DFT results

[r2SCAN] Sc5Cu2Te (space group I4/mcm): Sc 3d electron count per atom (filled states) = 1.9, normalized first moment of the occupied Sc 3d projected density of states about EF = -1.48 eV, Cu 3d electron count per atom (filled states) = 9.6, normalized first moment of the occupied Cu 3d projected density of states about EF = -3.43 eV, Te 5s electron count per atom (filled states) = 1.7, normalized first moment of the occupied Te 5s projected density of states about EF = -12.88 eV
[r2SCAN] LaScAgZn (space group F-43m): La 5d electron count per atom (filled states) = 2.9, normalized first moment of the occupied La 5d projected density of states about EF = -1.84 eV, La 4f electron count per atom (filled states) = 0.2, normalized first moment of the occupied La 4f projected density of states about EF = -1.39 eV, Sc 3d electron count per atom (filled states) = 1.7, normalized first moment of the occupied Sc 3d projected density of states about EF = -1.34 eV
[r2SCAN] Sc₃Fe₄Ge₄ (space group No. 71): Sc 3d electron count per atom (filled states) = 1.9, normalized first moment of the occupied Sc 3d projected density of states about EF = -2.13 eV, Fe 3d electron count per atom (filled states) = 6.8, normalized first moment of the occupied Fe 3d projected density of states about EF = -2.67 eV, Ge 4s electron count per atom (filled states) = 1.4, normalized first moment of the occupied Ge 4s projected density of states about EF = -9.31 eV
[r2SCAN] NiGa₂Al₆ (space group No. 71): Al 3p electron count per atom (filled states) = 2.0, normalized first moment of the occupied Al 3p projected density of states about EF = -4.24 eV
[r2SCAN] LaSc₅Zn₄ (space group No. 123): La 5d electron count per atom (filled states) = 2.7, normalized first moment of the occupied La 5d projected density of states about EF = -0.96 eV, La 4f electron count per atom (filled states) = 0.1, normalized first moment of the occupied La 4f projected density of states about EF = -0.52 eV, Sc 3d electron count per atom (filled states) = 2.0, normalized first moment of the occupied Sc 3d projected density of states about EF = -1.38 eV
[r2SCAN] CsAlGeO₄ (space group No. 44): Ge 4p electron count per atom (filled states) = 1.0, Ge 4p-band center vs. VBM (occupied states) = -3.95 eV, O 2p electron count per atom (filled states) = 5.2, O 2p-band center vs. VBM (occupied states) = -1.91 eV
[r2SCAN] Rh₄InSb₃ (space group No. 6): Rh 4d electron count per atom (filled states) = 8.5, normalized first moment of the occupied Rh 4d projected density of states about EF = -2.60 eV, In 5s electron count per atom (filled states) = 1.2, normalized first moment of the occupied In 5s projected density of states about EF = -5.78 eV, In 5p electron count per atom (filled states) = 2.0, normalized first moment of the occupied In 5p projected density of states about EF = -3.20 eV
[r2SCAN] Pt₅In (space group No. 65): Pt 5d electron count per atom (filled states) = 9.0, normalized first moment of the occupied Pt 5d projected density of states about EF = -3.26 eV, In 5s electron count per atom (filled states) = 1.1, normalized first moment of the occupied In 5s projected density of states about EF = -7.16 eV, In 5p electron count per atom (filled states) = 2.1, normalized first moment of the occupied In 5p projected density of states about EF = -4.84 eV
[r2SCAN] TlRu(HF₂)F₄ (space group No. 1): Tl 6s electron count per atom (filled states) = 1.9, Tl 6s-band center vs. VBM (occupied states) = -2.87 eV, Tl 6p electron count per atom (filled states) = 0.3, Tl 6p-band center vs. VBM (occupied states) = -4.46 eV, Ru 4d electron count per atom (filled states) = 5.6, Ru 4d-band center vs. VBM (occupied states) = -3.76 eV
[r²SCAN+U] AcFeTeO₆ (space group No. 163): Te 5s electron count per atom (filled states) = 0.7, Te 5s-band center vs. VBM (occupied states) = -9.22 eV, Te 5p electron count per atom (filled states) = 1.2, Te 5p-band center vs. VBM (occupied states) = -5.30 eV, O 2p electron count per atom (filled states) = 4.9, O 2p-band center vs. VBM (occupied states) = -2.53 eV
[r²SCAN+rVV10] C₅H₆N₆S₄ (space group No. 2): S 3p electron count per atom (filled states) = 3.8, S 3p-band center vs. VBM (occupied states) = -3.71 eV
[r2SCAN] Pt2AgAu9 (space group P4/mmm): Pt 5d electron count per atom (filled states) = 9.2, normalized first moment of the occupied Pt 5d projected density of states about EF = -2.24 eV, Ag 4d electron count per atom (filled states) = 9.9, normalized first moment of the occupied Ag 4d projected density of states about EF = -4.48 eV, Au 5d electron count per atom (filled states) = 9.7, normalized first moment of the occupied Au 5d projected density of states about EF = -4.13 eV
[r2SCAN] MnFeGa12 (space group Pm): Ga 4p electron count per atom (filled states) = 2.0, normalized first moment of the occupied Ga 4p projected density of states about EF = -3.85 eV
[r2SCAN] Sr₂Cu₃SnGe₄ (space group No. 115): Ge 4s electron count per atom (filled states) = 1.6, normalized first moment of the occupied Ge 4s projected density of states about EF = -8.56 eV, Ge 4p electron count per atom (filled states) = 3.3, normalized first moment of the occupied Ge 4p projected density of states about EF = -3.02 eV
[r²SCAN+rVV10] Rb₂Y₂NpS₆ (space group No. 12): S 3p electron count per atom (filled states) = 4.8, S 3p-band center vs. VBM (occupied states) = -1.83 eV
[r2SCAN] Ni₃RhAs₈ (space group No. 10): Ni 3d electron count per atom (filled states) = 8.7, normalized first moment of the occupied Ni 3d projected density of states about EF = -2.86 eV, Rh 4d electron count per atom (filled states) = 8.2, normalized first moment of the occupied Rh 4d projected density of states about EF = -3.15 eV, As 4s electron count per atom (filled states) = 1.7, normalized first moment of the occupied As 4s projected density of states about EF = -11.23 eV
[r2SCAN] Tl₂CeU₃O₁₂ (space group No. 166): O 2p electron count per atom (filled states) = 4.5, O 2p-band center vs. VBM (occupied states) = -1.87 eV
[r2SCAN] EuNi₂Cu₃ (space group No. 191): Cu 3d electron count per atom (filled states) = 9.7, normalized first moment of the occupied Cu 3d projected density of states about EF = -3.09 eV
[r2SCAN] Sr₄Pd₂Zn (space group No. 8): Pd 4d electron count per atom (filled states) = 9.7, normalized first moment of the occupied Pd 4d projected density of states about EF = -2.78 eV, Zn 3d electron count per atom (filled states) = 10, normalized first moment of the occupied Zn 3d projected density of states about EF = -7.41 eV
[r2SCAN] CuGe₁₃Si₁₇P (space group No. 6): Si 3p electron count per atom (filled states) = 2.7, normalized first moment of the occupied Si 3p projected density of states about EF = -3.94 eV, P 3p electron count per atom (filled states) = 3.7, normalized first moment of the occupied P 3p projected density of states about EF = -4.04 eV
[r2SCAN] BaIr₂Ga₉ (space group No. 191): Ba 5p electron count per atom (filled states) = 5.9, normalized first moment of the occupied Ba 5p projected density of states about EF = -14.29 eV, Ir 5d electron count per atom (filled states) = 8.0, normalized first moment of the occupied Ir 5d projected density of states about EF = -3.88 eV, Ga 4s electron count per atom (filled states) = 1.1, normalized first moment of the occupied Ga 4s projected density of states about EF = -6.66 eV
[r2SCAN] La₂WO₆ (space group No. 31): O 2p electron count per atom (filled states) = 4.8, O 2p-band center vs. VBM (occupied states) = -2.07 eV
[r2SCAN] SrLa2Si6 (space group P6/mmm): La 5d electron count per atom (filled states) = 2.3, normalized first moment of the occupied La 5d projected density of states about EF = -2.52 eV, La 4f electron count per atom (filled states) = 0.2, normalized first moment of the occupied La 4f projected density of states about EF = -1.27 eV, Si 3p electron count per atom (filled states) = 2.9, normalized first moment of the occupied Si 3p projected density of states about EF = -3.86 eV
[r2SCAN] Au2NbVS4 (space group P-6m2): S 3p electron count per atom (filled states) = 4.5, normalized first moment of the occupied S 3p projected density of states about EF = -4.58 eV